Calculations on HF on ZrSi2(021) (axes c < a < b), Si termination with rev-vdW-DF2 yield a closest F(ads)–Zr(surf) contact of 2.41 Å and a r(F–H) within the adsorbate of 1.02 Å.
Calculations on an ordered monolayer of the phosphonic acid C11H25O3P (R-PO(OH)2 → RPO3H* + H*, R = undecyl, H* on a surface anion) on bare GaN(10-10) surface (4.06 molecules per nm², 2 per cell) with optB88-vdW on rev-vdW-DF2 geometries (remark: this kind of calculation missed its lab check; such changes were mostly too negative; protons moved, so the layer isn't quite the equation's product) yield a change in work function after coating, taken as the vacuum-level step with band bending neglected of 0.51 eV.
Calculations on an extra Sn atom in amorphous SiO2 with one OH group to six Si (mean over cells' lowest sites) with r2SCAN+rVV10 on r2SCAN geometries (remark: not checked against measurements; the glass is a bond-switching model) yield a (2+/0) thermodynamic transition level above the valence band edge of 2.59 eV.
Calculations on a Zn atom (bonded to 4 O; 3.34 Å from the defect) at an O vacancy holding one H (charge -1; as H on metal; the missing O was bonded to 2 Ga and 2 Zn; nearest metals Ga at 1.7 Å, Zn at 2.1 Å, Ga at 2.3 Å, Zn at 2.4 Å and Zn at 2.8 Å) in amorphous GaZnO_x (Ga/Zn = 1/1) with HSE06 on r2SCAN geometries (remark: such values missed their lab check; a learned potential made the glass; it may ionize in a larger cell; metals trap two of the electrons) yield a C_Q(⁶⁷Zn) of -17.4 MHz.
Calculations on a Ga atom (bonded to 4 O; 3.46 Å from the defect) at interstitial H (charge +1; as a hydroxyl; nearest metals Ga at 2.5 Å, Ga at 2.5 Å, Ga at 2.8 Å, Ga at 2.8 Å and In at 3.0 Å) in amorphous InGaZnO_x (In/Ga/Zn molar ratio 1/4/1) with LAK on r2SCAN geometries (remark: such values missed their lab check; a learned potential made the glass; the sign means little, as η is near 1) yield a ⁷¹Ga quadrupolar coupling constant C_Q of 14.4 MHz.
With r2SCAN meta-GGA, we obtain for a Zn atom (neighbours O at 1.91, 1.96 and 2.17 Å; H at 1.59 Å; nearest metal In at 2.96 Å; 1.59 Å from the defect) at two interstitial H from a split H2 (charge 0; as one H on metal and a hydroxyl; the metals nearest to either H are Zn at 1.6 Å, Ga at 2.4 Å, Zn at 2.5 Å, Ga at 2.6 Å and Zn at 2.7 Å) in amorphous InGaZnO4 of low density (5.53 g/cm³) (remark: such values missed their lab check; a learned potential made the glass) a C_Q(⁶⁷Zn) of 37.0 MHz and a η (EFG) of 0.42.
Calculations on a silver-on-zinc substitution (Ag_Zn) in zinc-blende ZnS [F-43m] (net spin 2 μB at charge +1 and 1 μB at charge 0) with DD-r2SCAN (remark: such values missed their lab check) yield a 1D effective phonon energy ħΩ, charge +1, +1/0 CCD of 14 meV, a reorganization energy in charge state 0, from the optimized geometry of charge state +1 of 0.20 eV, a Huang–Rhys S of the final charge state 0 after a vertical transition at the geometry of charge state +1 of 9.3, a 1D effective phonon energy ħΩ, charge 0, +1/0 CCD of 16 meV and a spectral width of the emission at T = 0 K (e⁻ capture, initial q = +1) of 0.17 eV.
Calculations on cleavage through a sheet of B on N sites in the (10-10) plane of TaN [P-6m2] (WC-type structure, 2.95 B per nm² or 1 per 4 primitive cells of the plane, neutral cell, cut between atomic planes 1.70 Å apart, with N outermost on one side and Ta on the other) with r2SCAN meta-GGA (remark: not checked against measurements; r2SCAN probably overstates the clean faces' magnetism; the clean faces are a reconstruction, which may need heat to form) yield a relaxed ΔW_sep per B atom (bulk-to-surface E_seg, negative if embrittling) of -0.05 eV, a relative change in relaxed W_sep vs. the pure crystal of -0.6 % and an energy per unit cross-sectional area to cleave into two relaxed surfaces of 4.15 J/m².
With r2SCAN meta-GGA, we obtain for In on the P sublattice near the interface of an In0.5Ga0.5As film pseudomorphic to InP(001) (8.1 Å into the InP from interface 1, at a site bonded to 4 In) (remark: one site in one model; one charge is only metastable; not converged with the cell's size; the same calculation in HSE06 missed its lab check) an ε(+2/+1) − E_VBM, In0.5Ga0.5As of -0.30 eV.
With rev-vdW-DF2, we obtain for the band of the Si-O stretch of OH bonded to Si (mixed with the motion of the slab's own bonds; the lower in wavenumber of 2 such; one mode per cell) at the reacting site before the step O-H* + O-MoOCl3* → (O)2MoOCl2* + HCl (earlier: MoOCl4 binds at O-H and loses Cl as HCl) on amorphous SiO2 with 4.1 OH per nm² (1.5 nm² cell) (remark: not checked against measurements; one small patch, and a learned potential made the glass) an infrared intensity per cell for polarization perpendicular to the surface of 9.6 km/mol.
With LC-ωPBE-D3(BJ)/SMD//B3LYP-D4, we obtain for the process H2O2 + GeF2(OH)(OSiH3) → GeF2(OH)(OOH) + SiH3(OH) in the aqueous phase (undissociated molecules at 1 mol/L in pure water, no explicit solvent) (remark: checked against only a few measurements) a Gibbs free energy of reaction at 25 °C of 30.2 kJ/mol.
With LC-ωPBE-D3(BJ)/SMD//B3LYP-D4, we obtain for the aqueous cleavage of the Si-N bond of Si(CH3)(OH)2-NHSiH3 (a cluster model of SiCN) by H2F3⁻ (3 further explicit waters, etchant at 1 mol/L, associative path) (remark: this method missed its lab check; in ωB97M-V/SMD it lies below a neighboring minimum, so is no barrier from that side) a Gibbs free energy of TS2 (Si–N bond cleavage) relative to the separated reactants at 25 °C of 9.8 kJ/mol.
With HSE06 hybrid DFT, we obtain for a rhodium-on-titanium substitution (Rh_Ti) in tetragonal SrTiO3 (charge +1, spin 1, about C1 symmetry, nucleus: O with 1 Rh at 1.86 Å, 1 Ti at 2.14 Å and 2 Sr at 2.68 to 2.75 Å, 1.86 Å from the atom with the most spin) (remark: some of the distortion may be the host's own) a PAW-sphere p spin population of the atom of 0.251 electrons.
Calculations on the reaction Si-H* + VO(OiPr)3 → Si-VO(OiPr)2* + iPrOH (ligand exchange on a hydrogen-ended surface) on H-covered Si(100)-(2×1) at 1 ML (one H per dimer atom) (1.18 nm² cell) with transition-state theory on HSE06-D3(BJ)//r2SCAN+rVV10 with a ωB97M-V cluster correction (remark: not checked against measurements; crowded by its periodic images) yield a log10 k_ads→TS (k in s⁻¹) at 100 °C of -9.9, a log10 k_ads→TS (k in s⁻¹) at 200 °C of -5.1, a log10 k_ads→TS (k in s⁻¹) at 300 °C of -2.0 and a log10 k_ads→TS (k in s⁻¹) at 400 °C of 0.2.
Calculations on the gas-phase reaction Pd(PF3)4 → Pd(PF3)3 + PF3 with ωB97M-V//PBE0-D3(BJ) (remark: not checked against measurements) yield a ΔG_rxn at 298 K and 1 bar of 21 kJ/mol, a ΔG_rxn at 500 K and 1 bar of -20 kJ/mol and a ΔG_rxn at 700 K and 1 bar of -61 kJ/mol.
With harmonic transition-state theory on optB88-vdW//rev-vdW-DF2, we obtain for Al(CH3O)I* dissociation to Al(CH3O)* + I* on the (110) face of Al-terminated D0₂₃ (ZrAl3-type) ZrAl3 (remark: the same calculation in rev-vdW-DF2 missed its lab check on barriers) a log₁₀ of the forward rate constant kf (s⁻¹) at 200 °C of 7.6, a log₁₀ of the forward rate constant kf (s⁻¹) at 300 °C of 8.4, a log₁₀ of the forward rate constant kf (s⁻¹) at 400 °C of 9.0 and a 300 °C reverse rate constant per site at unit coverages, log10(k/s⁻¹) of 11.7.
Calculations on Al3Sc [Pm-3m] (L12 structure, in compression along [110], other stresses relaxed) with GGA-PBEsol yield a compressive load per unit instantaneous area at 12% axial shortening of 38.3 GPa, a compressive load per unit instantaneous area at 14% axial shortening of 48.8 GPa and a compressive load per unit instantaneous area at 16% axial shortening of 61.7 GPa.
Calculations on monoclinic (P21/c) Hf0.5Zr0.5O2 with Pr on 12.5% of the cation sites and compensating vacancies on 3.12% of the O sites (stress-free, one quasi-random Hf14Zr14Pr4O62 cell) with r2SCAN+rVV10 (remark: not checked against measurements) yield a Hill-averaged bulk modulus of 175 GPa and a shear modulus G (VRH) of 84 GPa.
Calculations on a Si atom (bonded to 3 O at 1.63 to 1.65 Å and 1 Si at 2.43 Å; 1.4 Å from the defect's centre; 4.5 Å into the amorphous SiO2 from the interface) at an O vacancy (charge 0; 5.2 Å into the amorphous SiO2 from the interface) in a stack of SiO2 over Si3N4 with r2SCAN ΔSCF on HSE06 geometries (remark: atoms' shifts narrowly missed their lab check; one small model of the interface; the frozen core made Si's shifts 12% too large in test molecules; includes this model's interface dipole) yield a Si 2p chemical shift from the average binding energy in the bulk-like region of the amorphous Si3N4 in the absence of the defect of 0.89 eV.
With rev-vdW-DF2, we obtain for a single palladium atom substituted into the ruthenium lattice 4.6 Å beneath the (10-10) face (remark: this method missed its lab check on pure metals) a substitution energy E_sub (Pd on the Ru site, elemental solid reference states) of 0.44 eV.
With ωB97M-V//PBE0-D3(BJ), we obtain for the gas-phase reaction [Y(OMe)3]2 → 2 Y(OMe)3 (remark: not checked against measurements) a ΔG_rxn at 500 K and 1 bar of 151 kJ/mol and a ΔG_rxn at 700 K and 1 bar of 109 kJ/mol.
With r2SCAN meta-GGA, we obtain for an H atom (neighbours Ga at 1.62 Å (which has 3 O), Ga at 1.75 Å (4 O); nearest O at 2.53 and 2.58 Å) at an O vacancy with one H 3.6 Å away (charge 0; as H on metal; the missing O was bonded to 2 Ga and 1 Zn; the metals nearest to the vacant site are Ga at 1.6 Å, Ga at 1.8 Å, Zn at 2.1 Å, Ga at 3.2 Å and Ga at 3.3 Å) in amorphous Ga-Zn oxide (Ga:Zn = 2:1) (remark: not checked against measurements; a learned potential made the glass; this form is never the stable one in HSE06) a ¹H a_iso of 1.3 MHz, a principal ¹H hyperfine coupling constant of least magnitude of 0.4 MHz, a ¹H HFCC (intermediate-magnitude principal component) of 0.8 MHz and a ¹H hyperfine coupling tensor principal component (largest in magnitude) of 2.8 MHz.
Calculations on cation-codoped polar orthorhombic Hf0.5Zr0.5O2 containing Y (3.12% of cation sites) and P (3.12% of cation sites) (stress-free, one quasi-random Hf15Zr15YPO64 cell, uniform polarization reversal with oxygen crossing the cation planes, through Pbcm) with DFT-LDA (remark: the same calculation in r2SCAN+rVV10 missed its lab check; real films switch at far lower fields) yield an intrinsic switching field from the maximum slope of the energy path, forward of 32.3 MV/cm and an intrinsic coercive field for backward switching, from the steepest slope of the energy path of 35.4 MV/cm.
With HSE06 hybrid DFT, we obtain for the complex formed by a tin-on-hafnium substitution and a strontium-on-hafnium substitution (Sn_Hf–Sr_Hf) in monoclinic HfO2 (charge -1, spin 1/2, about C1 symmetry, nucleus: Hf with 7 O at 1.98 to 2.33 Å, 2.19 Å from the atom with the most spin) (remark: this charge is never the stable one; the isotropic part lacks core polarization) an isotropic hyperfine coupling constant of ¹⁷⁷Hf of -23.3 MHz and an axial part (A∥ − A_iso)/2 of the ¹⁷⁷Hf hyperfine tensor of -0.82 MHz.